Calculations on an O vacancy with 2 neighboring O replaced by 2 N, near the a-SiO₂/a-InGaZnO₄ interface (6.4 Å into the amorphous InGaZnO4 from interface 1) with DFT-HSE06 (remark: one site in one model; a metastable level; a nearby site is lower; a lower state of another sort isn't counted; the defect moves or rebonds away from this site; includes a wider rearrangement of the stack; this method missed its lab check) yield a transition level above valence band of amorphous InGaZnO4 (+1/0) of 1.49 eV.